First-principles data

We ran rev-vdW-DF2//r2SCAN+rVV10 on (3-aminopropyl)triethoxysilane adsorbed on α-cristobalite SiO2(101) with 2.4 OSiMe3 and 2.4 OH per nm² (molecularly adsorbed at 0.61 per nm²) (remark: not checked against measurements; one of several forms of this termination) and found that its ΔE_ads (negative means binding) is -1.32 eV.
When the gas-phase reaction YCl3(C2H4) → YCl3 + C2H4 is calculated with a collision-limit estimate on CCSD(T)//PBE0-D3(BJ) (remark: not checked against measurements), the upper-bound log10 k(p→∞) at 200 °C, with k in s⁻¹ is 7.9, the upper-bound log10 k(p→∞) at 300 °C, with k in s⁻¹ is 9.5 and the upper-bound log10 k(p→∞) at 400 °C, with k in s⁻¹ is 10.5.
When an isolated H⁰–Ni⁰ atom pair (positive sign corresponds to δ+ on Ni, lowest electronic state obtained) is calculated with scalar-relativistic r2SCAN, the dipole at 0.25 Å internuclear separation is 0.68 D, the dipole at 0.3 Å internuclear separation is 0.76 D, the dipole at 0.35 Å internuclear separation is 0.83 D, the dipole at 0.4 Å internuclear separation is 0.91 D, the dipole at 0.45 Å internuclear separation is 0.99 D and the dipole at 0.5 Å internuclear separation is 1.06 D.
We ran ωB97M-V//ωB97X-D3(BJ) on the gas-phase dissociation HfCl2(OEt)⁻ → HfCl(OEt)⁻ + Cl (remark: not checked against measurements) and found that its dissociation energy at 0 K is 5.31 eV.